First-principles data

B2NP (space group No. 8), -2.4% uniaxial strain along [001] by r2SCAN+rVV10 → energy relative to the unstrained cell 7.949 meV/atom, uniaxial stress, positive in tension -10.29 GPa
GeBi2Te4, sheet, -1% uniaxial strain in its plane, at right angles to a shortest lattice vector by GGA-PBEsol → calculated smallest direct gap 0.559 eV
ScNbP2Cl2 (space group No. 6) by PBE+D3(BJ) → calculated band gap 0.00 eV
WMo2 (space group No. 164), -1% biaxial strain in the (0001) plane by GGA-PBEsol (remark: doubtful) → energy relative to the unstrained cell 4.400 meV/atom
Ta3Nb2C5 (space group Cm), +1.5% uniaxial strain along [001], other dimensions held by optB88-vdW → density of states within about 0.2 eV of the Fermi level 0.813 states/eV per atom
hcp Au (space group No. 194), +1.6% biaxial strain in the (11-20) plane by PET-OMat-S (machine-learned potential) → energy relative to the unstrained cell 1.886 meV/atom, mean in-plane stress, positive in tension 1.226 GPa
HfCo2PtSi4 (space group Pm) by SevenNet-0 (machine-learned potential) → volume 13.9 Å³ per atom
Cd3S2Se (space group P3m1), +1% uniaxial strain along [0001] by GGA-PBEsol → volume 26.0 Å³ per atom
Ag6Cl5I (space group Cmmm), on the lattice of Na6Cl5I by GGA-PBEsol → calculated band gap 0.57 eV
CdHg2S3 (space group No. 44) by GGA-PBEsol → volume 25.3 Å³ per atom
Mn3Zn2In (space group No. 123) by revPBE → magnetic moment 1.51 μB per atom
KBiSn2O6 (space group No. 38), +2% uniaxial strain along [010], other dimensions held by SevenNet-0+D3(BJ) (machine-learned potential) → energy relative to the unstrained cell 3.721 meV/atom, uniaxial stress, positive in tension 4.232 GPa
Cs2HgGeCl6 (space group No. 38), +1.5% uniaxial strain along [001] by r²SCAN → volume 31.1 Å³ per atom
Ge2HfZrO6 (space group No. 123) by GGA-PBEsol → volume 13.5 Å³ per atom
Ba2TiSnO6 (space group No. 123), -2.4% biaxial strain in the (100) plane by HSE (remark: doubtful: it includes the strain energy of another functional's geometry) → energy relative to the unstrained cell 0.715 meV/atom
2H delafossite CuInO2, +2.4% biaxial strain in the (0001) plane by HSE → calculated band gap 1.43 eV